MoF6/SiH(CH3)3 process for Mo, MoF6(g) + 6 SiH(CH3)3(g) → Mo(s) + 6 SiF(CH3)3(g) + 3 H2(g); optB88-vdW//rev-vdW-DF2 (remark: this method missed its lab check, putting depositions too far uphill); electronic energy of reaction -6.79 eV; reaction free energy at 200 °C with each gas at 1 bar -7.98 eV; reaction free energy at 300 °C with each gas at 1 bar -8.21 eV; reaction free energy at 400 °C with each gas at 1 bar -8.44 eV
reaction 5 TaCl5(g) + 7/2 H2(g) + 6 NH3(g) → Ta5N6(s) + 25 HCl(g); rev-vdW-DF2 (remark: this method missed its lab check, putting depositions too far uphill); electronic energy of reaction 10.84 eV; reaction free energy at 200 °C with each gas at 1 bar 3.06 eV; reaction free energy at 300 °C with each gas at 1 bar 1.82 eV; reaction free energy at 400 °C with each gas at 1 bar 0.55 eV
the reaction ZrF4(g) + 4 SiH2I2(g) → ZrSi2(s) + 2 SiF2(g) + 4 H2(g) + 8 I(g); rev-vdW-DF2 (remark: this method missed its lab check, putting depositions too far uphill); electronic energy of reaction 16.11 eV; reaction free energy at 200 °C with each gas at 1 bar 11.51 eV; reaction free energy at 300 °C with each gas at 1 bar 10.58 eV; reaction free energy at 400 °C with each gas at 1 bar 9.65 eV
reaction Pt(CH3)2(cod)(g) + CH3CH(CH3)OH(g) → Pt(s) + CH3C(CH3)O(g) + 5 C2H2(g) + 5 H2(g), cod: 1,5-cyclooctadiene; rev-vdW-DF2 (remark: this method missed its lab check, putting depositions too far uphill); electronic energy of reaction 13.34 eV; reaction free energy at 200 °C with each gas at 1 bar 5.38 eV; reaction free energy at 300 °C with each gas at 1 bar 4.03 eV; reaction free energy at 400 °C with each gas at 1 bar 2.66 eV
reaction W((CH3)3CN)2(N(CH3)2)2(g) + 2 (CH3)2NNH2(g) → W(s) + 4 HN(CH3)2(g) + 3 CH3NCH2(g) + CH3CN(g); rev-vdW-DF2 (remark: this method missed its lab check, putting depositions too far uphill); electronic energy of reaction 3.40 eV; reaction free energy at 200 °C with each gas at 1 bar -0.95 eV; reaction free energy at 300 °C with each gas at 1 bar -1.77 eV; reaction free energy at 400 °C with each gas at 1 bar -2.59 eV
the reaction Ni(iPr-amd)2(g) + 2 SiH2I2(g) → NiSi2(s) + 2 CH3CH(CH3)NCHCH3(g) + 2 CH3CN(g) + C2H2(g) + 2 H2(g) + 4 HI(g), iPr-amd: N,N'-diisopropylacetamidinate; RPBE//rev-vdW-DF2 (remark: this method missed its lab check, putting depositions too far uphill); electronic energy of reaction 4.94 eV; reaction free energy at 200 °C with each gas at 1 bar -1.76 eV; reaction free energy at 300 °C with each gas at 1 bar -2.94 eV; reaction free energy at 400 °C with each gas at 1 bar -4.13 eV
reaction NiCp(NO)(g) → Ni(s) + 13/4 C(s) + 1/2 CO2(g) + 1/2 N2(g) + 5/4 CH4(g); optB88-vdW//rev-vdW-DF2 (remark: this method missed its lab check, putting depositions too far uphill); electronic energy of reaction -4.29 eV; reaction free energy at 200 °C with each gas at 1 bar -5.02 eV; reaction free energy at 300 °C with each gas at 1 bar -5.16 eV; reaction free energy at 400 °C with each gas at 1 bar -5.29 eV
reaction Ru(hfac)2(CO)2(g) + 17 H2(g) → Ru(s) + 6 CO(g) + 6 CH4(g) + 12 HF(g), hfac: hexafluoroacetylacetonate; rev-vdW-DF2 (remark: this method missed its lab check, putting depositions too far uphill); electronic energy of reaction -6.58 eV; reaction free energy at 200 °C with each gas at 1 bar -11.03 eV; reaction free energy at 300 °C with each gas at 1 bar -12.34 eV; reaction free energy at 400 °C with each gas at 1 bar -13.59 eV
reaction 12 HfCpCl3(g) + SiCl4(g) → Hf2Si(s) + 10 HfCl4(g) + 30 C2H2(g); r2SCAN+rVV10//rev-vdW-DF2 (remark: this method missed its lab check, putting depositions too far uphill); electronic energy of reaction 79.86 eV; reaction free energy at 200 °C with each gas at 1 bar 55.35 eV; reaction free energy at 300 °C with each gas at 1 bar 50.87 eV; reaction free energy at 400 °C with each gas at 1 bar 46.36 eV
the reaction Hf(CH3)2Cp2(g) + SiH3CH3(g) → HfSi(s) + 2 CpH(g) + 1/2 C2H4(g) + 2 CH4(g); r2SCAN+rVV10//rev-vdW-DF2 (remark: this method missed its lab check, putting depositions too far uphill); electronic energy of reaction 0.43 eV; reaction free energy at 200 °C with each gas at 1 bar -1.03 eV; reaction free energy at 300 °C with each gas at 1 bar -1.35 eV; reaction free energy at 400 °C with each gas at 1 bar -1.66 eV
reaction 1.362 W(s) + CO(g) → 0.02128 W17O47(s) + WC(s); optB88-vdW//rev-vdW-DF2 (remark: not checked against measurements); electronic energy of reaction -2.89 eV; reaction free energy at 200 °C with each gas at 1 bar -1.96 eV; reaction free energy at 300 °C with each gas at 1 bar -1.78 eV; reaction free energy at 400 °C with each gas at 1 bar -1.59 eV
the reaction Ni(EtCp)2(g) + SiH4(g) → NiSi(s) + 2 cyclo[C(CHCH3)CHCHCHCH](g) + 3 H2(g); RPBE//rev-vdW-DF2 (remark: this method missed its lab check, putting depositions too far uphill); electronic energy of reaction 0.12 eV; reaction free energy at 200 °C with each gas at 1 bar -2.08 eV; reaction free energy at 300 °C with each gas at 1 bar -2.47 eV; reaction free energy at 400 °C with each gas at 1 bar -2.86 eV
the reaction Cu(P(CH3)3)(acac)(g) + [AlCl3]2(g) + 2 H2(g) → CuAl(s) + Al(acac)Cl2(g) + P(CH3)3(g) + 4 HCl(g), acac: acetylacetonate; RPBE//rev-vdW-DF2 (remark: this method missed its lab check, putting depositions too far uphill); electronic energy of reaction 2.12 eV; reaction free energy at 200 °C with each gas at 1 bar 0.76 eV; reaction free energy at 300 °C with each gas at 1 bar 0.49 eV; reaction free energy at 400 °C with each gas at 1 bar 0.22 eV
reaction 7 [Al(CH3)2Cl]2(g) + ZrI4(g) → ZrAl3(s) + 4 Al(CH3)2I(g) + 7 Al(CH3)Cl2(g) + 13 CH3(g); optB88-vdW//rev-vdW-DF2 (remark: this method missed its lab check, putting depositions too far uphill); electronic energy of reaction 32.83 eV; reaction free energy at 200 °C with each gas at 1 bar 19.34 eV; reaction free energy at 300 °C with each gas at 1 bar 16.87 eV; reaction free energy at 400 °C with each gas at 1 bar 14.43 eV
reaction Co(iPr-dad)2(g) + Al(CH3CH(CH2)CH3)3(g) → CoAl(s) + 3 CH3C(CH2)CH3(g) + 4 CH3CCH(g) + 4 HCN(g) + 15/2 H2(g), iPr-dad: 1,4-diisopropyl-1,4-diazabutadiene; r2SCAN+rVV10//rev-vdW-DF2 (remark: this method missed its lab check, putting depositions too far uphill); electronic energy of reaction 18.99 eV; reaction free energy at 200 °C with each gas at 1 bar 4.63 eV; reaction free energy at 300 °C with each gas at 1 bar 2.14 eV; reaction free energy at 400 °C with each gas at 1 bar -0.36 eV
reaction Sc(Me-amd)Cp2(g) + 1/3 Si3H8(g) → ScSi(s) + 2 CpH(g) + C2H4(g) + 2 HCN(g) + 11/6 H2(g), Me-amd: N,N'-dimethylacetamidinate; r2SCAN+rVV10//rev-vdW-DF2 (remark: this method missed its lab check, putting depositions too far uphill); electronic energy of reaction 7.00 eV; reaction free energy at 200 °C with each gas at 1 bar 2.79 eV; reaction free energy at 300 °C with each gas at 1 bar 2.02 eV; reaction free energy at 400 °C with each gas at 1 bar 1.26 eV
reaction Rh(MeCp)(chd)(g) + 11/2 O3(g) → Rh(s) + C6H6(g) + 6 CO2(g) + 9/2 H2O(g), chd: 1,3-cyclohexadiene; r2SCAN+rVV10//rev-vdW-DF2 (remark: this method missed its lab check, putting depositions too far uphill); electronic energy of reaction -44.38 eV; reaction free energy at 200 °C with each gas at 1 bar -47.52 eV; reaction free energy at 300 °C with each gas at 1 bar -48.22 eV; reaction free energy at 400 °C with each gas at 1 bar -48.91 eV
the reaction 19/16 Mo5Si3(s) + MoF5(g) → 37/16 Mo3Si(s) + 5/4 SiF4(g); RPBE//rev-vdW-DF2 (remark: this method missed its lab check, putting depositions too far uphill); electronic energy of reaction -4.34 eV; reaction free energy at 200 °C with each gas at 1 bar -4.19 eV; reaction free energy at 300 °C with each gas at 1 bar -4.16 eV; reaction free energy at 400 °C with each gas at 1 bar -4.13 eV
the reaction Cu(hfac)(cod)(g) + AlH3(N(CH3)3)(g) → Cu(s) + AlH2(hfac)(g) + cod(g) + N(CH3)3(g) + 1/2 H2(g), cod: 1,5-cyclooctadiene, hfac: hexafluoroacetylacetonate; optB88-vdW//rev-vdW-DF2 (remark: this method missed its lab check, putting depositions too far uphill); electronic energy of reaction -0.90 eV; reaction free energy at 200 °C with each gas at 1 bar -2.06 eV; reaction free energy at 300 °C with each gas at 1 bar -2.28 eV; reaction free energy at 400 °C with each gas at 1 bar -2.51 eV
overall reaction Ti(C6H6)2(g) + (1/3) Si3H8(g) = TiSi(s) + 2 C6H6(g) + (4/3) H2(g); RPBE//rev-vdW-DF2 (remark: this method missed its lab check, putting depositions too far uphill); electronic energy of reaction -2.00 eV; reaction free energy at 200 °C with each gas at 1 bar -3.11 eV; reaction free energy at 300 °C with each gas at 1 bar -3.33 eV; reaction free energy at 400 °C with each gas at 1 bar -3.55 eV
the reaction 12 HfCpCl3(g) + 4 NH3(g) → Hf3N4(s) + 9 HfCl4(g) + 12 CpH(g); optB88-vdW//rev-vdW-DF2 (remark: this method missed its lab check, putting depositions too far uphill); electronic energy of reaction 7.88 eV; reaction free energy at 200 °C with each gas at 1 bar 3.70 eV; reaction free energy at 300 °C with each gas at 1 bar 3.01 eV; reaction free energy at 400 °C with each gas at 1 bar 2.36 eV
Ni(CO)4/O3 process for Ni, Ni(CO)4(g) + 4 O3(g) → Ni(s) + 4 CO2(g) + 4 O2(g); r2SCAN+rVV10//rev-vdW-DF2 (remark: this method missed its lab check, putting depositions too far uphill); electronic energy of reaction -17.18 eV; reaction free energy at 200 °C with each gas at 1 bar -18.68 eV; reaction free energy at 300 °C with each gas at 1 bar -19.02 eV; reaction free energy at 400 °C with each gas at 1 bar -19.35 eV
5 Ti(CH3CH(CH3)O)4(g) + 9 SiH2Cl2(g) → Ti5Si3(s) + 6 SiHCl3(g) + 20 CH3C(CH3)O(g) + 16 H2(g); r2SCAN+rVV10//rev-vdW-DF2 (remark: this method missed its lab check, putting depositions too far uphill); electronic energy of reaction 31.81 eV; reaction free energy at 200 °C with each gas at 1 bar 8.29 eV; reaction free energy at 300 °C with each gas at 1 bar 4.16 eV; reaction free energy at 400 °C with each gas at 1 bar 0.03 eV
reaction Co(iPr-amd)2(g) + 2 SiH4(g) → CoSi2(s) + 2 CH3CH(CH3)NC(CH3)NC(CH3)CH3(g) + 5 H2(g), iPr-amd: N,N'-diisopropylacetamidinate; optB88-vdW//rev-vdW-DF2 (remark: this method missed its lab check, putting depositions too far uphill); electronic energy of reaction -0.80 eV; reaction free energy at 200 °C with each gas at 1 bar -3.80 eV; reaction free energy at 300 °C with each gas at 1 bar -4.34 eV; reaction free energy at 400 °C with each gas at 1 bar -4.89 eV